compound; system; theory; remark; result
P segregant at the Ti-terminated Cu(111)/TiN(111) coincidence interface; lowest-energy interstitial position, area per solute 0.66 nm², commensurate at 4:3 surface cells, twist angle of 30°, in-plane strains of -2.4% and -2.4% in TiN; DFT (r2SCAN); "not checked against measurements; an idealized interface, with no sites tried inside the TiN"; solute binding energy relative to a substitutional site in bulk Cu, negative if bound -0.55 eV
reaction of Co(CO)4(g) with 2 SiH3Cl(g) to give CoSi(s), SiCl2(g), 4 CO(g) and 3 H2(g); -; rev-vdW-DF2; this method missed its lab check, putting depositions too far uphill; "electronic contribution to the reaction energy 2.28 eV; Gibbs free energy of reaction at 200 °C and 1 bar partial pressure of each gas -0.99 eV; Gibbs free energy of reaction at 300 °C and 1 bar partial pressure of each gas -1.60 eV; Gibbs free energy of reaction at 400 °C and 1 bar partial pressure of each gas -2.21 eV"
solid MoSn(tBu)2(C5H5)(Me)(CO)3; molecular crystal, space group C2/c, 4 formula units per primitive cell; PBE0-D4//rev-vdW-DF2; the same calculation in rev-vdW-DF2 missed its lab check on differences between like compounds; "magnitude of the static lattice energy (vibrations neglected) 106.6 kJ/mol; estimated sublimation enthalpy ΔH_sub at 298 K (static ΔE_sub − 2RT) 101.6 kJ/mol; dispersion component (D4) of the static energy of sublimation 114.2 kJ/mol"
amorphous InGaZnO_x (In/Ga/Zn molar ratio 4/2/3); "In atom (bonded to 5 O; 4.00 Å from the defect) at an O vacancy (charge +2; the missing O was bonded to 2 In, 1 Ga and 1 Zn; nearest metals In at 2.1 Å, Zn at 2.3 Å, Ga at 2.5 Å, In at 2.7 Å and In at 3.4 Å)"; DFT (r2SCAN); "such values missed their lab check, which had only other elements; a learned potential made the glass; the sign means little, as η is near 1"; "¹¹⁵In C_Q -151 MHz; electric field gradient asymmetry parameter 0.90"
bilayer of GaSe-type GaInS2 (S-In-Ga-S from the bottom) on SnSe2 midway between AbC AbbA and AbC BccB stacking; stacking notation starts at the bottom, capitals mark anions, common in-plane lattice imposed on the layers; optB86b-vdW; not checked against measurements; electrostatic potential difference (vacuum above minus vacuum below) 277.7 mV
sublimation Ga2(NHtBu)2Cl4(s) → Ga2(NHtBu)2Cl4(g); molecular solid, P21/c, 2 f.u. per primitive cell; rev-vdW-DF2; this method missed its lab check on differences between like compounds; vibrational zero-point energy of the vapour relative to the solid -1.5 kJ/mol
F diffusion along the coincidence interface of Cu(111) with bcc Ta(110); 14:10 interface supercell, azimuthal rotation 10.2°, misfit strain of 3.1% and -2.7% taken up by Ta; DFT (PBEsol); "the same calculation in r2SCAN missed its lab check; an idealized interface"; segregation energy relative to the most stable site in bulk Cu (negative = favourable) -1.68 eV
polar orthorhombic (Pca21) HfO2 with Y on 12.5% of the cation sites and compensating vacancies on 3.12% of the O sites; (001)-oriented film at -2% biaxial strain, single Hf28Y4O62 special quasirandom structure; r²SCAN+rVV10; -; "effective CN of Y 6.8; d_mean(Y), bond length 2.268 angstrom; effective CN of Hf 6.6; d_mean(Hf), bond length 2.110 angstrom; effective CN of O 3.4; d_mean(O), bond length 2.123 angstrom"
amorphous InGaZnO_x (In/Ga/Zn molar ratio 3/2/1); "Ga atom (neighbours O at 1.82, 1.83, 1.84 and 1.93 Å; nearest metal In at 3.10 Å; 2.08 Å from the defect) at an O vacancy (charge +2; the missing O was bonded to 1 In, 1 Ga and 1 Zn; nearest metals Ga at 2.1 Å, Zn at 2.1 Å, In at 2.2 Å, Ga at 3.1 Å and Ga at 3.3 Å)"; HSE06 on r²SCAN geometries; "such values missed their lab check; a learned potential made the glass"; "C_Q(⁷¹Ga) 29.7 MHz; electric field gradient asymmetry parameter 0.07"
amorphous InGaZnO_x (In/Ga/Zn molar ratio 1/3/2); Ga atom (bonded to 4 O at 1.83 to 1.86 Å), sample 8, generated by quenching, no defect introduced; r²SCAN with semicore states; "such values missed their lab check; a learned potential made the glass"; C_Q(⁷¹Ga) 11.8 MHz
tetragonal rutile tin(IV) oxide; point defect Ni_{i}, orientation-averaged, defect charge +2, spin moment 2 μB, neglecting scattering by free electrons and holes; r²SCAN + T-matrix and Boltzmann transport; "this method missed its lab check on dopants that give free carriers; the defect's scattering is probably a little low; leaves out scattering by the defect's spin or reorientation"; "lattice contribution to the thermal conductivity at 300 K with 1 × 10¹⁷ defects per cm³ 47.1 W/(m·K); phonon heat conductivity for 1 × 10¹⁸ defects per cubic centimetre at 300 K 46.9 W/(m·K); lattice thermal conductivity at 300 K for a defect concentration of 1 × 10¹⁹ cm⁻³ 44.7 W/(m·K); κL at 300 K with 1 × 10²⁰ defects/cm³ 32.9 W/(m·K); lattice thermal conductivity (LTC) with 1 × 10^21 defects/cm^3 at T = 300 K 15.1 W/(m·K)"
bare In0.5Ga0.5As (110) substrate; "Si atom (in Cl5Si2; bonded to 2 Cl and Si, and to As of the surface) of reacted Si2Cl6 (split into Cl5Si2 (on As) and Cl (on Ga)), coverage = 0.69/nm2"; HSE06 ΔSCF on r²SCAN+rVV10 geometries; "its lab check passed, but had no case like this; the alloy is an ordered stand-in; other products may be lower"; Si 2p3/2 core-level binding energy (CLBE, from the surface's pre-adsorption vacuum level, aligned to one measured peak) 106.99 eV
solid Cr(C9H10S)(CO)3 (C9H10S has SMILES CC1SCc2ccccc21); molecular crystal, space group P21, 2 formula units per primitive cell; PBE0-D4//rev-vdW-DF2; the same calculation in rev-vdW-DF2 missed its lab check on differences between like compounds; "magnitude of the static lattice energy (vibrations neglected) 113.3 kJ/mol; sublimation enthalpy ΔH_sub at 298 K 107.7 kJ/mol; dispersion component (D4) of the static energy of sublimation 102.9 kJ/mol"
amorphous ZnSnO3 network; reaction Zn-O + NH3 → Zn-NH2 + H-O of one molecule with one Zn-O bond, one typical site with d(Zn–O) = 2.09 Å, CN(attacked Zn) = 4 O, CN(leaving O) = 2 Sn + 1 Zn, angles at O = 95° and 140° to this bond; r²SCAN on r²SCAN+rVV10 geometries; "not checked against measurements; a learned potential made the glass; other bonds change too; the search is unsure in glasses with a metal"; ΔE(free molecule + empty glass → pre-reaction complex) 1.63 eV
vapor-phase conversion of Al(C2H5)2(CH3) and Zn(C2H5)2 into Al(C2H5)3 and Zn(C2H5)(CH3) by exchange of ligands; -; ωB97X-D3(BJ); -; "entropy change of the reaction at 298 K and 1 bar -9.0 J/(mol K); ΔZPE_rxn -0.3 kJ/mol"
aqueous cleavage of the Si-N bond of Si(OSi(OH)3)(OH)2-NHSiH3 (a cluster model of nitride with silica on it) by HF2⁻ with NH4⁺; explicit solvation by 3 extra waters, 1 molar etchant in preassociated form, associative channel; ωB97M-V/C-PCM//B3LYP-D4; this method missed its lab check; "ΔG(separated reactants → reactant complex) at 25 °C 8.1 kJ/mol; Gibbs energy of activation Δ‡G for TS1 measured from the isolated reactants (formation of the Si-F bond, 25 °C) 47.9 kJ/mol; ΔGIM relative to the sum of the isolated reactants (adduct intermediate, T = 25 °C) -2.9 kJ/mol; ΔG of TS2 vs. separated reactants (Si–N cleavage, 25 °C) -3.9 kJ/mol; Gibbs free energy change from the separated reactants to the product complex at 25 °C -38.0 kJ/mol"